Simulation summary

According to r²SCAN, H₆IrZr (F4̄3m) has a formation energy of -0.29 eV per atom. At the r2SCAN+rVV10 level, PtTa (P4/mmm) shows a formation energy of -0.70 eV per atom. At the r2SCAN+rVV10 level, BiLi₃Se₃ (R3c) shows a formation energy of -1.02 eV per atom. At the r2SCAN+rVV10 level, NaPb₂SbTe₄ (C2/m) shows a formation energy of -0.51 eV per atom. According to r²SCAN, KNb₃S₆ (P2₁/m) has a formation energy of -1.37 eV per atom. According to r²SCAN, normal spinel Al₂MgO₄ has a formation energy of -3.25 eV per atom. Experiment gives it a formation enthalpy of -548.76 kcal/mol, or -3.3995 eV/atom (298 K). According to r²SCAN, Ac₄Au₃Rh₃Y₅ (R3) has a formation energy of -0.69 eV per atom. According to r2SCAN+rVV10, K2SbTe3 (P4/nmm) has a formation energy of -0.56 eV per atom. According to r²SCAN, Ba6B14O27 (C2) has a formation energy of -2.84 eV per atom. According to HSE, AsO₄P (P1) has a formation energy of -1.79 eV per atom. At the r²SCAN level, PtH (P63/mmc) shows a formation energy of 0.28 eV per atom. According to r²SCAN, AlB₃O₇Rb₂ (P2₁/c) has a formation energy of -2.66 eV per atom. At the r²SCAN level, Sn4As3 (R-3m) shows a formation energy of -0.06 eV per atom. At the r²SCAN level, AcCd₂Pd₂ (I4/mmm) shows a formation energy of -0.63 eV per atom. At the GGA-PBEsol level, NdRe6Si2 (I4/mmm) shows a formation energy of -0.32 eV per atom. According to r²SCAN, Hf₂N₃Zn (R3m) has a formation energy of -1.37 eV per atom. According to r2SCAN+rVV10, GeMgN₂ (Pmc2₁) has a formation energy of -0.75 eV per atom. At the r²SCAN level, PtScTcZr (F4̄3m) shows a formation energy of -0.83 eV per atom. According to r2SCAN+rVV10, I₄Li₂Zn (I4̄) has a formation energy of -1.06 eV per atom. At the r2SCAN+rVV10 level, AgAuO₃ (Cc) shows a formation energy of -0.15 eV per atom. At the r2SCAN+rVV10 level, Ca₂MgP₂ (P3m1) shows a formation energy of -1.19 eV per atom. At the r2SCAN+rVV10 level, B-β CsI₃Sn shows a formation energy of -1.05 eV per atom. According to GGA-PBEsol, I₂Sc (P3̄m1) has a formation energy of -1.17 eV per atom. At the r²SCAN level, Al₁₆Cu₇ (Fm3̄m) shows a formation energy of -0.14 eV per atom.